When In4Al2P5As (P3m1, trigonal) is calculated with PBEsol+D3, the theoretical E_gap is 0.7 eV.

We ran PET-OMAD-S (machine-learned potential) on Ca5Pb4Al (P4/mmm, tetragonal) and found that its elastic stiffness constant C44 is 22.59 GPa, its Poisson's ratio (Voigt–Reuss–Hill average) is 0.335, its v_L (polycrystal) is 2.858 km/s, its polycrystalline shear wave velocity is 1.424 km/s and its elastic Debye temperature θ_D is 156.4 K.

We ran HSE06 on Mg3ZnSeS2Te (C2) and found that its heat of formation is -1.2 eV atom⁻¹.

We ran MACE-MPA-0 (machine-learned potential) on Sr2CoZnO2Te2 (P3m1, trigonal) and found that its Hill shear modulus is 22.15 GPa, its VRH-averaged elastic modulus E is 57.48 GPa, its elastic stiffness constant C11 is 80.58 GPa, its elastic stiffness constant C12 is 39.73 GPa, its elastic stiffness constant C13 is 26.69 GPa and its elastic stiffness constant C33 is 79.51 GPa.